Calculated properties

PBE0@PBE gives Sn2GeSiO8 (#35) a computed band gap of 4.03 eV. DFT (PBE) gives the Ca-Mg-Bi compound CaMg2Bi2 (#164) a shear modulus (Hill average) of 22.40 GPa, a Young's modulus (Hill average) of 55.47 GPa, an elastic constant C11 of 67.90 GPa, an elastic constant C12 of 23.96 GPa and an elastic constant C13 of 18.98 GPa.